Simulation summary

crystal & symmetry & method & lattice constant a [Å] & length of lattice vector c [Å] & mass density [g/cc] & average nearest-neighbor distance [Å] \\
\hline
Ti$_{4}$In$_{2}$BO & P$\bar{3}$m1, trigonal & PBEsol & 3.168 & 13.80 & 6.202 & 2.340 \\